formula & case & theory & remark & result \\
\hline
CO2 adsorbed on bare cubic TaN(100), distorted & coverage 0.65 per nm², intact & vdW-DF2 & the thin slab distorts; the surface is metastable, as it has a lower form; a bond of the surface opens & shortest O_ads–Ta_surf bond distance 2.00 Å \\
an adlayer of N(CH3)2 on Al-terminated Al3Ta(110) & 1.4 nm² cell & rev-vdW-DF2 & the surface itself rearranges; at best metastable in rev-vdW-DF2; a forced packing, past saturation; may be far too high, as forms that rebuild the surface were set aside & Φ at 7.2 adsorbates per nm² 3.43 eV \\